Calculated properties

compound	symmetry	method	result
tantalum tungsten molybdenum phosphide (Ta2WMoP4)	P3m1	PET-OMat-S (machine-learned potential)	elastic modulus C44 182.9 GPa; Hill-averaged Poisson ratio 0.236; speed of sound (longitudinal, polycrystalline) 6.070 km s⁻¹; transverse acoustic velocity vT in polycrystalline form 3.568 km s⁻¹; Debye temperature ΘD from the average sound velocity 475.0 K
bismuth ruthenium iron oxide (BiRuFe2O6)	R3	CHGNet 0.3.0 (machine-learned potential)	elastic modulus C44 29.53 GPa; Hill-averaged Poisson ratio 0.364; speed of sound (longitudinal, polycrystalline) 4.380 km s⁻¹; transverse acoustic velocity vT in polycrystalline form 2.026 km s⁻¹; Debye temperature ΘD from the average sound velocity 295.5 K
intermetallic Cd3In	Pm-3m	DFT (PBE)	elastic modulus C44 1.81 GPa; Hill-averaged Poisson ratio 0.444; speed of sound (longitudinal, polycrystalline) 2.351 km s⁻¹; transverse acoustic velocity vT in polycrystalline form 0.745 km s⁻¹; Debye temperature ΘD from the average sound velocity 87.64 K
TaSi2C3	P3m1	PET-OMat-S (machine-learned potential)	elastic modulus C44 36.48 GPa